Calculations on tetragonal AlFeCo2 (#123) with DFT-PBEsol yield a magnetization M of 1.20 μB per atom. When AlFeCo2 (Fm-3m) is measured, the saturation moment per atom is 1.24 μB (bulk).
Calculations on TaWMo4 (Cmmm) (1 + 1 superlattice) with rVV10 yield a density of states within about 0.4 eV of the Fermi energy of 0.538 states/eV per atom.
Calculations on tetragonal Mn2FePdNi4 (#115) (superlattice period 2 + 2) with DFT-PBEsol yield an average volume per atom of 11.6 Å³/atom.
With rev-vdW-DF2, we obtain for a sheet of B2CTe a unit-cell parameter a of 3.070 angstrom, an avg. NN distance rNN of 1.794 angstrom and a separation of the outermost nuclei along the surface normal of 3.068 angstrom.
With DFT-PBE, we obtain for a 2D sheet of WSTe (remark: doubtful) an electron affinity χ of 3.06 eV.
With BLYP, we obtain for hexagonal ordered CsCaBr1.5Cl1.5 (#187) (superlattice period 1 + 1) (remark: doubtful) a harmonic average of the effective mass of holes over crystal directions of 1.742 m₀.
Calculations on cubic ordered Ba0.5Sr0.5TiO3 (#225) (superlattice period 1 + 1) with rigid-ion Morse (force field) yield an average volume per atom of 12.5 Å³/atom.
Calculations on a 2D sheet of manganese disulfide (MnS2) (bilayer, 180° twist, S on top of S) with DFT-PBEsol yield a density of states within about 0.2 eV of the Fermi energy of 0.361 states/eV per atom, a spin polarization around the Fermi energy of -19.82 % and a largest local magnetic moment (spin contribution) of 2.719 μB.
Calculations on a 2D sheet of gallium antimonide (GaSb) with rev-vdW-DF2 yield an electron work function of 4.49 eV.
With PET-OMAD-S (machine-learned potential), we obtain for orthorhombic WHfO4 (#65) an average volume per atom of 11.8 Å³/atom.
With DFT (LDA), we obtain for monoclinic CeYCu2Zn2P4 (#6) (superlattice period 1 + 1) a density of states within about 0.4 eV of the Fermi energy of 0.570 states/eV per atom, a spin polarization around the Fermi energy of 66.96 % and a largest local magnetic moment (spin contribution) of 0.669 μB.
With DFT (LDA), we obtain for trigonal ZrSnS2Se2 (#156) an average volume per atom of 22.7 Å³/atom.